Calculated properties

Formula & Symmetry & System & Method & Remark & Result \\
\hline
Mo segregant at the Al-terminated Ir(111)/α-Al₂O₃(0001) coincidence interface & - & substitution at the most open Ir site, coverage one solute per 0.77 nm², 3 and 1 surface cells matched, relative rotation 30°, Al₂O₃ strained -1.1% and -1.1% & r2SCAN & not checked against measurements; an idealized interface, with no sites tried inside the Al2O3; the cell's two interfaces act on each other across the thin layer & segregation energy relative to a substitutional site in bulk Ir (negative = favorable segregation) 0.43 eV \\
ordered Ga₀.₂₅Al₀.₇₅P & P4̄3m & Ptᵢ center, ordered phase of the alloy & G0W0@r2SCAN + r2SCAN relaxation energies & a lower state may be missing; spin-orbit coupling matters here, and is left out; less sure for a partly filled d or f shell; a charge may not be stable; not converged with the cell's size; not checked against measurements & (+/2+) charge transition level above the VBM 0.21 eV \\